[r²SCAN on r²SCAN+rVV10 geometries] OH-terminated anatase TiO2(001) (4.7 terminal OH nm⁻²), surface Ti atom (bonded to 5 O, and to O of the adsorbate; 1.5 Å below the adsorbate-free surface's top heavy atom) beside the adsorbed product of the step O-H* + Ti(OMe)4 → O-Ti(OMe)3* + MeOH, at a coverage of 0.78/nm² (remark: the real surface's full reconstruction is left out; the product may have lower forms): ground-state Bader charge of Ti = 2.34 e, Bader charge on core-ionised Ti, counting the hole's positive charge = 2.12 e